{"formula": "Ge(111), with one F on each top Ge atom", "case": "etch step Cl2(g) → Cl (on its neighbour Ge) + Cl (on the site's own Ge), with the surface's Ge-Ge (the named bond) parted (the first reaction of Cl2 near the Ge-Ge back bond of (*Ge)2GeF2; once the site has reacted with 1 F2), 1.25 nm² cell", "xc": "transition-state theory on RPBE//r²SCAN+rVV10", "remark": "r2SCAN+rVV10 missed its lab check on barriers; an adsorbed atom starts beneath the surface; another bond may react more easily", "log10 of the pseudo-first-order rate constant in s⁻¹ per free site, from the gas at 1 Torr and 25 °C": -14.5, "log10 of the pseudo-first-order rate constant in s⁻¹ per free site, from the gas at 1 Torr and 250 °C": -7.2, "log10 of the pseudo-first-order rate constant in s⁻¹ per free site, from the gas at 1 Torr and 600 °C": -3.2}
{"formula": "interfacial Mn in the Ir(111)/N-TiN(111) coincidence interface (N-terminated TiN)", "case": "Γ = 1/1.02 atoms/nm², 16:13 interface supercell, twisted by 13.9°, TiN lattice strained 0.8% and 0.8%", "xc": "DFT (PBEsol)", "remark": "not checked against measurements; an idealized interface, with no sites tried inside the TiN", "minimum segregation energy over all sites, relative to a substitutional site in bulk Ir (negative if bound) [eV]": -1.02}
{"formula": "Al3Ti", "sg": "I4/mmm, #139", "case": "freestanding 1.83 nm thick membrane with (101) surface orientation, made, D0₂₂ structure, 21 atomic layers, Al-terminated on both faces with the cut 0.87 Å above the next Al layer, 300 K, current along [1-1-1]", "xc": "r2SCAN meta-GGA", "remark": "not checked against measurements", "ballistic conductance per unit width at E − E_F = -0.2 eV [G₀/nm]": 11.6, "ballistic conductance per unit width at E − E_F = -0.1 eV [G₀/nm]": 10.8, "ballistic conductance per unit width at E − E_F = +0.1 eV [G₀/nm]": 8.40, "ballistic conductance per unit width at E − E_F = +0.2 eV [G₀/nm]": 7.56}
{"formula": "amorphous In-Ga-Zn oxide (In:Ga:Zn = 1:2:1)", "case": "O atom (neighbours Ga at 1.89 Å (which has 4 O), Ga at 1.94 Å (5 O), Ga at 1.95 Å (4 O); 3.29 Å from the defect) at an O vacancy (charge +2; the missing O was bonded to 1 In and 2 Ga; nearest metals Ga at 2.1 Å, Ga at 2.3 Å, In at 3.2 Å, In at 3.4 Å and Ga at 3.5 Å), 1 eV broadening, energy scale calibrated to ZnO's measured peak", "xc": "LAK with a full core hole on r²SCAN geometries", "remark": "not checked against measurements; a learned potential made the glass; the structure isn't a minimum in HSE06; includes a lasting rearrangement of the glass", "cross-section at the top of the only O K-edge NEXAFS peak [Mb]": 1.36}
{"formula": "aqueous conversion of [Au(C10H13N2O8)(OH)]³⁻ (linear, singlet, ligand bound by 1 carboxyl O, protonated at amine N) to [Au(C10H12N2O8)]³⁻ (linear, singlet, ligand bound by 2 carboxyl O)", "case": "balanced by liquid water; ligand, in any protonation state: ethylenediaminetetraacetate", "xc": "ωB97M-V/SMD//B3LYP-D4 with no outer waters", "remark": "not checked against measurements", "standard Gibbs energy change (ΔG°, 25 °C) [kJ mol⁻¹]": 1.7}
{"formula": "SiH3Cl adsorbed on the Si-terminated (111) face of CoSi2 after preadsorption of 1.8 PF3 species per nm²", "case": "slab area 1.12 × 10⁻¹⁴ cm² per cell", "xc": "rev-vdW-DF2", "remark": "this method missed its lab check on clean surfaces", "energy of adsorption (negative = exothermic) [eV]": -0.35, "ΔΔE_ads vs. clean surface (positive = weaker binding) [eV]": -0.06}
{"formula": "clean rutile GeO2(110) slab", "case": "ordered monolayer of the thiol C8H18S (R-SH → RS* + H*, R = octyl, H* on a surface anion), 1-molecule cell, 2.8 molecules/nm²", "xc": "r²SCAN+rVV10 on rev-vdW-DF2 geometries", "remark": "not checked against measurements; sensitive to the slab's thickness", "per-molecule reaction energy ΔE_r (from the uncoated surface and gaseous reactant, ΔE_r < 0 favorable) [eV]": -2.22}
{"formula": "amorphous Ga2O3", "case": "one Ar atom, at one cell's bottleneck, in a ring of 5 Ga and 5 O atoms, centred 1.67 Å from the nearest atom of the undisturbed glass, closest contact Ar to O 2.36 Å, at the transition state", "xc": "r²SCAN+rVV10", "remark": "a learned potential made the glass; bonds of the glass change; a lower path may be missing; the top is approximate, as no saddle converged", "Bader topological charge of Ar [e]": -0.04, "displacement of the most displaced atom of the amorphous host [angstrom]": 1.23, "distortion energy of the glass matrix [eV]": 2.37, "residual deformation energy of the host after guest removal [eV]": 0.82}
{"formula": "pristine (110) facet of InP", "case": "reaction SiH4(g) → SiH3* + H* (dissociative adsorption; SiH3 goes to the P atom and H to the In atom) at two top atoms that face each other across a trough (bare In and bare P), simulation box cross-sectional area: 1.47 nm2", "xc": "transition-state theory on r²SCAN+rVV10", "remark": "this method missed its lab check on barriers", "log_10 r for barrier crossing from the gas phase (r in s⁻¹ per unoccupied site, p = 1 Torr, T = 400 °C)": 1.5, "log_10 r for barrier crossing from the gas phase (r in s⁻¹ per unoccupied site, p = 1 Torr, T = 550 °C)": 1.7, "log_10 r for barrier crossing from the gas phase (r in s⁻¹ per unoccupied site, p = 1 Torr, T = 700 °C)": 1.8, "log10 surface reaction rate constant (s⁻¹, from the adsorbed state, 400 °C)": 8.0, "log10 surface reaction rate constant (s⁻¹, from the adsorbed state, 550 °C)": 8.5, "log10 surface reaction rate constant (s⁻¹, from the adsorbed state, 700 °C)": 8.8}
{"formula": "gas-phase oxidative addition Rh(MeCp) + Cl2 → Rh(MeCp)Cl2", "xc": "PBE0-D3(BJ)//ωB97X-D3(BJ)", "remark": "the same calculation in ωB97M-V missed its lab check on transition metals' reaction enthalpies", "Δ_rH(298 K) [kJ mol⁻¹]": -450.5}
{"formula": "gaseous SnH3(OSiMe3)", "case": "name: trihydrido(trimethylsiloxo)tin", "xc": "G0W0@ωB97X-D3(BJ)//ωB97X-D3(BJ)", "binding energy of occupied level 1, counted from the highest, with levels of like energy grouped [eV]": 10.1}
{"formula": "gas-phase reaction SiH2Cl2 + CH3SH → SiH2ClSCH3 + HCl", "xc": "ωB97X-D3(BJ)", "entropy of activation at 298 K with respect to the free reactants (singlet channel, 1 bar standard state) [J/(mol K)]": -160.6, "ZPE contribution to ΔH‡ relative to the separated reactants on the singlet surface [kJ mol⁻¹]": -0.8}
{"formula": "reaction SiH3CH3* → CH3* + SiH3* on Si-terminated tetragonal MoSi2(112) precovered with 19.4 Mo per nm²", "case": "slab area 1.24 × 10⁻¹⁴ cm² per cell", "xc": "harmonic transition-state theory on r²SCAN+rVV10//rev-vdW-DF2", "remark": "the same calculation in rev-vdW-DF2 missed its lab check on clean surfaces' barriers; an adsorbed state may be short-lived; it may split as it lands", "base-10 logarithm of the forward reaction rate constant in s⁻¹ at 200 °C": 9.2, "base-10 logarithm of the forward reaction rate constant in s⁻¹ at 300 °C": 9.7, "base-10 logarithm of the forward reaction rate constant in s⁻¹ at 400 °C": 10.1}
{"formula": "monoclinic HfO2", "sg": "P21/c", "case": "Ba on Hf's site next to Nb on Hf's site, charge -2, spin 1/2, about C1 symmetry, nucleus: O with 3 Hf at 2.02 to 2.38 Å, 1 O at 2.32 Å and 1 Nb at 2.38 Å, 2.38 Å from the atom with the most spin", "xc": "PBEsol on HSE06 geometries", "isotropic part of the ¹⁷O hyperfine tensor [MHz]": -0.13, "¹⁷O anisotropic hfi parameter (A∥ − a)/2 [MHz]": -2.51, "¹⁷O NQCC [MHz]": 1.56, "atomic spin population (Voronoi partitioning) [electrons]": 0.027}
{"formula": "Rh(C2H4) on Al/Rh-terminated RhAl(110) in the presence of preadsorbed AlCl (5.9 × 10¹⁴ cm⁻²)", "case": "slab area 1.01 × 10⁻¹⁴ cm² per cell", "xc": "RPBE//rev-vdW-DF2", "remark": "the same calculation in rev-vdW-DF2 missed its lab check on clean surfaces; an adsorbed state may be short-lived", "formation energy, ΔE_form, using solid Rh, CH4 gas and H2 gas as references [eV]": 1.06, "ΔΔE_ads vs. clean surface (positive = weaker binding) [eV]": -1.26}
{"formula": "amorphous oxide of In and Zn in the atomic ratio 1:3", "case": "O atom (bonded to 1 In and 3 Zn at 1.95 to 2.14 Å), quenched structure 6, no defects", "xc": "HSE06 on r²SCAN geometries", "remark": "such values missed their lab check; a learned potential made the glass", "¹⁷O quadrupole coupling C_Q (eQV_zz/h) [MHz]": -2.61}